According to r2SCAN meta-GGA, orthorhombic SrPtGa2Ge [Imm2] has an interband ε_2 at 3 eV of 14 and an interband ε_2 at 5 eV of 6.7.

At the r2SCAN meta-GGA level, VW2 [Fmmm] shows an interband ε_2 at 0.5 eV of 44, an interband ε_2 at 0.75 eV of 31, an interband ε_2 at 1 eV of 30, an interband ε_2 at 1.25 eV of 33, an interband ε_2 at 1.5 eV of 32 and an interband ε_2 at 2 eV of 24.